Sb in place of Si at the interface of NiSi2(110) on Si(110), 0.8×10¹⁴ per cm²
functional: r2SCAN
remark: a nearly equal site gives another shift; an idealized interface; this method failed its lab check
segregation energy from bulk Si: -0.45 eV
bulk-to-interface segregation energy ΔE_seg (NiSi2 bulk reference): -1.21 eV
n-type SBH modulation by the interfacial dopant, relative to the undoped contact: -0.07 eV

(010)-oriented NiSi contact on (001)-oriented silicon, with arsenic substituted for silicon at the interface, 1.69×10¹⁴ per cm²
functional: HSE06
remark: a nearly equal site gives another shift; an idealized interface; the same calculation in r2SCAN failed its lab check
segregation energy from bulk Si: -0.65 eV
bulk-to-interface segregation energy ΔE_seg (NiSi bulk reference): -0.81 eV
E(impurity in NiSi) − E(impurity in Si): 0.15 eV
n-type SBH modulation by the interfacial dopant, relative to the undoped contact: -0.21 eV

NiSi2(111) contact to Si(111) in the type-B epitaxial orientation, with carbon substituted for silicon at the interface, 0.49×10¹⁴ per cm²
functional: r2SCAN
remark: another sort of site lies lower; an idealized interface; this method failed its lab check
segregation energy from bulk Si: -0.01 eV
bulk-to-interface segregation energy ΔE_seg (NiSi2 bulk reference): -2.43 eV
n-type SBH modulation by the interfacial dopant, relative to the undoped contact: 0.00 eV

boron replacing silicon at the interface of TiN(111) with 4H-SiC(0001), 3.05×10¹⁴ per cm²
functional: r2SCAN
remark: the reference site may not be converged; an idealized interface; this method failed its lab check on Si and Ge
segregation energy from bulk 4H-SiC: -0.42 eV

S substituting for Ge or Si at the interface of Ge grown on Si0.25Ge0.75(001), 1.59×10¹⁴ per cm²
functional: r2SCAN
remark: the alloy is an ordered stand-in
bulk-to-interface segregation energy ΔE_seg (Si0.25Ge0.75 bulk reference): -0.01 eV
segregation energy from bulk Ge: -0.18 eV
partitioning energy (bulk Ge minus bulk Si0.25Ge0.75): 0.17 eV

O in place of N at the interface of In0.25Ga0.75N on GaN(0001), 2.85×10¹⁴ per cm²
functional: HSE06
bulk-to-interface segregation energy ΔE_seg (GaN bulk reference): -0.47 eV
bulk-to-interface segregation energy ΔE_seg (In0.25Ga0.75N bulk reference): 0.03 eV
partition energy E_part (in In0.25Ga0.75N − in GaN): -0.50 eV

Ge substituting for Si at the Si(110)/SiO2 interface (graded model), 1.59×10¹⁴ per cm²
functional: HSE06
remark: an idealized interface; this method failed its lab check
segregation energy from bulk Si: -0.11 eV
dopant-induced potential step at the SiO2/Si interface (positive when SiO2 bands rise relative to Si): -0.03 eV

Ge in place of Si at the interface of CoSi2(001) on Si(001), sevenfold, 1.69×10¹⁴ per cm²
functional: r2SCAN
remark: the contact is strongly strained; an idealized interface; this method failed its lab check
segregation energy from bulk Si: -0.02 eV
bulk-to-interface segregation energy ΔE_seg (CoSi2 bulk reference): -0.69 eV
E(impurity in CoSi2) − E(impurity in Si): 0.66 eV

O in an interfacial interstitial site of the Si0.5Ge0.5/Si(111) heterostructure, 0.65×10¹⁴ per cm²
functional: r2SCAN
remark: the alloy is an ordered stand-in
segregation energy from bulk Si: -0.30 eV
bulk-to-interface segregation energy ΔE_seg (Si0.5Ge0.5 bulk reference): 0.03 eV
band line-up shift (Si0.5Ge0.5 minus Si): -0.01 eV

Ga-site Si at the interface of HfN(111) with GaN(0001), 2.85×10¹⁴ per cm²
functional: r2SCAN
remark: the reference site may not be converged; a lone dopant may differ; an idealized interface; this method failed its lab check on Si and Ge
bulk-to-interface segregation energy ΔE_seg (GaN bulk reference): -1.11 eV

Cd in place of Al or Ga at the interface of AlAs on GaAs(001), 1.56×10¹⁴ per cm²
functional: HSE06
bulk-to-interface segregation energy ΔE_seg (GaAs bulk reference): 0.03 eV
bulk-to-interface segregation energy ΔE_seg (AlAs bulk reference): -0.07 eV
partition energy E_part (in AlAs − in GaAs): 0.10 eV

substitutional B on the Ge or Si site at the SiO2/Si0.75Ge0.25(001) heterointerface, 0.83×10¹⁴ per cm²
functional: r2SCAN
remark: an idealized interface; this method failed its lab check
bulk-to-interface segregation energy ΔE_seg (Si0.75Ge0.25 bulk reference): -0.45 eV

Mg_Ga at the NiAl(001)/GaAs(001) interface, 1.56×10¹⁴ per cm²
functional: HSE06
remark: the reference site may not be converged; a lone dopant may differ; an idealized interface; the same calculation in r2SCAN failed its lab check on Si and Ge
bulk-to-interface segregation energy ΔE_seg (GaAs bulk reference): -1.11 eV

(101)-oriented TiSi contact on (001)-oriented silicon, with tellurium substituted for silicon at the interface, 1.69×10¹⁴ per cm²
functional: r2SCAN
remark: a nearly equal site gives another shift; a lone dopant may differ; an idealized interface; this method failed its lab check
bulk-to-interface segregation energy ΔE_seg (TiSi bulk reference): -1.46 eV
E(impurity in TiSi) − E(impurity in Si): 0.17 eV
n-type SBH modulation by the interfacial dopant, relative to the undoped contact: -0.04 eV

Sc in place of Ga or In at the interface of In0.25Ga0.75As on GaAs(001), 1.56×10¹⁴ per cm²
functional: HSE06
bulk-to-interface segregation energy ΔE_seg (GaAs bulk reference): -0.26 eV
bulk-to-interface segregation energy ΔE_seg (In0.25Ga0.75As bulk reference): 0.05 eV
partition energy E_part (in In0.25Ga0.75As − in GaAs): -0.31 eV
shift of the VBO and CBO (In0.25Ga0.75As − GaAs): 0.01 eV

Ga substituting for Ge or Si at the C49-TiSi2(010)/Si0.5Ge0.5(001) interface, 0.81×10¹⁴ per cm²
functional: r2SCAN
remark: a nearly equal site gives another shift; an idealized interface; this method failed its lab check
bulk-to-interface segregation energy ΔE_seg (Si0.5Ge0.5 bulk reference): -0.66 eV
impurity segregation energy at the interface with respect to the C49-TiSi2 bulk: -0.36 eV